| Crystal | Case | Method | Remark | Result |
|---|---|---|---|---|
| Ga40O60 glass | Ta-for-Ga substitution, average over sites | r²SCAN | the same calculation in HSE06 failed its lab check; a learned potential made the glass | ε(2+/0) − Ev 2.92 eV |
| Ge33.33O66.67 glass | interstitial Ag, average over sites | HSE06 | this method failed its lab check; a learned potential made the glass | ε(2+/1+) − Ev 0.02 eV; Ec − ε(2+/1+) 5.20 eV; ε(1+/0) − Ev 4.72 eV; Ec − ε(1+/0) 0.50 eV; ε(0/1-) − Ev 3.89 eV; Ec − ε(0/1-) 1.33 eV |
| Si42.86N57.14 glass | Ir-for-Si substitution, average over sites | HSE06 | this method failed its lab check in oxides; a learned potential made the glass | ε(1+/0) − Ev 0.83 eV; Ec − ε(1+/0) 3.38 eV; ε(0/1-) − Ev 1.67 eV; Ec − ε(0/1-) 2.54 eV; ε(1-/2-) − Ev 2.91 eV; Ec − ε(1-/2-) 1.30 eV |
| amorphous Ta2O5 | Hf on Ta's site, mean over sites | HSE06 | this method failed its lab check; a learned potential made the glass | ε(0/1-) − Ev 0.93 eV; Ec − ε(0/1-) 3.96 eV |